First-principles data

Crystal; Space group; Case; Method; Remark; Defect formation energy [eV]
MgMoPt6; P4/mmm, No. 123; neutral antisite Mg on the Pt sublattice (Mg(Pt)) (next to 4 Mo and 8 Pt), 32-atom host supercell, chemical potentials taken from the elemental phases; HSE06; doubtful: it includes the strain energy of another functional's geometry; -0.46
Au7In6Sb2; P-3m1, No. 164; neutral O interstitial (O(i)), 45-atom host supercell, chemical potentials taken from the elemental phases; GGA-PBEsol; -; -1.32
Si7Ge2Sn5; Cm; neutral Si vacancy (site 1 of 7), 42-atom cell, from the pure elements; GGA-PBEsol; doubtful; 1.19
TaPtAl; F-43m, No. 216; neutral antisite Al on the Pt sublattice (Al(Pt)), 24-atom host supercell, chemical potentials taken from the elemental phases; LDA; doubtful: it includes the strain energy of another functional's geometry; 5.05
Ba3Sc2BiO9; P-3m1; neutral Ba vacancy (site 2 of 2), 30-atom cell, from the pure elements; vdW-DF3-opt1; doubtful: it includes the strain energy of another functional's geometry; 9.83
Nb2Ni2GeSi; P4mm; neutral Nb vacancy (next to 1 Ge, 4 Nb, 4 Ni and 4 Si), 24-atom cell, from the pure elements; r²SCAN; -; 3.19
MgZr3O; Pm-3m, No. 221; neutral antisite Zr on the Mg sublattice (Zr(Mg)), 35-atom host supercell, chemical potentials taken from the elemental phases; PET-MAD-S 1.6+D3(BJ) (machine-learned potential); -; -0.06
Mg2Zn3Se4Te; R3m; neutral Te-on-Se antisite (site 4 of 4), 40-atom cell, from the pure elements; HSE06; doubtful: it includes the strain energy of another functional's geometry; 1.01
HfTi2O6; P1, No. 1; neutral Li interstitial (Li(i)), 36-atom host supercell, chemical potentials taken from the elemental phases; HSE06; -; -2.39
LiCa2AgCl6; R3; neutral Ag interstitial, 30-atom cell, from the pure elements; r²SCAN; doubtful: the cell isn't fully relaxed; 2.74
Hg2Zn4SeTe5; P3m1, No. 156; neutral antisite Zn on the Hg sublattice (Zn(Hg)) (next to 3 Se and 1 Te), 48-atom host supercell, chemical potentials taken from the elemental phases; AM05; doubtful: it includes the strain energy of another functional's geometry; -0.31
TiPd4Al3; R-3m, No. 166; neutral Al vacancy (V(Al)) (site 2 of 2), 32-atom host supercell, chemical potentials taken from the elemental phases; r2SCAN+SOC; doubtful: it includes the strain energy of another functional's geometry; 2.08
Mn6N; C2/m, No. 12; neutral H interstitial (H(i)), 28-site supercell, μ_Mn at the Mn-rich limit; r²SCAN; doubtful: the cells may be in different spin or electronic states, so their differences needn't come from the stated change; 0.47
Rb2NaAsF6; Fm-3m, No. 225; neutral As vacancy (V(As)), 40-atom host supercell, chemical potentials taken from the elemental phases; LDA; doubtful: it includes the strain energy of another functional's geometry; 5.91
CaScIn6; P4/mmm, No. 123; neutral Sc vacancy (V(Sc)), 32-atom host supercell, chemical potentials taken from the elemental phases; optB88-vdW; doubtful: it includes the strain energy of another functional's geometry; 1.41
ZrNbCAs; P-3m1; neutral As-on-C antisite (next to 6 Zr), 32-atom cell, from the pure elements; r2SCAN+D3(BJ)-ATM; -; 1.68
Rb3Mn2Br7; I4/mmm, No. 139; neutral Rb vacancy (V(Rb)) (12-fold site), 24-atom host supercell, chemical potentials taken from the elemental phases; GGA-PBEsol; not the ground state; 3.36
Pt2Pd5; C2/m; neutral Pd vacancy (next to 9 Pd and 3 Pt), 28-atom cell, Pd-rich; PET-OMAD-S (machine-learned potential); -; 1.42
SrCuGaSi2; I-4m2, No. 119; neutral Ga vacancy (V(Ga)), 25-atom host supercell, chemical potentials taken from the elemental phases; HSE06; doubtful: it includes the strain energy of another functional's geometry; 0.73
PdNb2S6; C2/m, No. 12; neutral antisite Pd on the S sublattice (Pd(S)) (site 2 of 3), 27-atom host supercell, chemical potentials taken from the elemental phases; rVV10; -; 1.71
Hf6O; R-3, No. 148; neutral O vacancy (V(O)), 28-site supercell, μ_O at the O-rich limit; GGA-PBEsol; -; 5.99
Sc3Ru2Ni; P4/mmm; neutral Sc-on-Ru antisite, 24-atom cell, from the pure elements; r²SCAN; -; 1.92
WRu3Ge4; R3; neutral Ge-on-Ru antisite, 32-atom cell, from the pure elements; HSE06; doubtful: it includes the strain energy of another functional's geometry; 2.28
Mo3S5Te; -; neutral Mo vacancy (V(Mo)) (next to 6 S) in a sheet, 27-atom host supercell, chemical potentials taken from the elemental phases; r²SCAN; doubtful: it includes the strain energy of another functional's geometry; 7.21